Computed values

Q: What does DFT (r2SCAN) give for orthorhombic V6W5Mn (Immm)?
A: The shortest V–Mn bond length is 2.63 Å and the shortest V–W bond length is 2.63 Å.

Task: estimate the DFT (r2SCAN) result for monoclinic Ca3Cu2Al4 (C2/m).
Answer: shortest Cu–Al bond length 2.43 Å, shortest Ca–Cu bond length 3.06 Å and shortest Ca–Al bond length 3.18 Å

Task: estimate the r²SCAN+rVV10 result for monoclinic CuMnTe4 (P2_1/c).
Answer: shortest Cu–Te bond length 2.75 Å, Te–Te nearest-neighbor distance 2.78 Å and shortest Mn–Te bond length 2.83 Å

Task: estimate the DFT (r2SCAN) result for tetragonal MnAuZn6 (P4/mmm).
Answer: shortest Mn–Zn bond length 2.67 Å, Zn–Zn nearest-neighbor distance 2.67 Å and shortest Au–Zn bond length 2.73 Å

Q: What does r²SCAN+U give for triclinic LiTiV2O6 (P1)?
A: The shortest V–O bond length is 1.77 Å, the shortest Ti–O bond length is 1.87 Å and the shortest Li–O bond length is 2.01 Å.

Q: What does DFT (r2SCAN) give for tetragonal Sr2Pd3Zn4Al (P-4m2)?
A: The shortest Pd–Zn bond length is 2.56 Å, the shortest Zn–Al bond length is 2.60 Å and the shortest Sr–Pd bond length is 3.25 Å.

Q: What does r²SCAN+U give for cubic CaUF6 (Fm-3m)?
A: The shortest U–F bond length is 2.19 Å and the shortest Ca–F bond length is 2.25 Å.

Task: estimate the DFT (r2SCAN) result for orthorhombic TaV5Cr6 (Cmmm).
Answer: shortest V–Cr bond length 2.53 Å and shortest Ta–Cr bond length 2.61 Å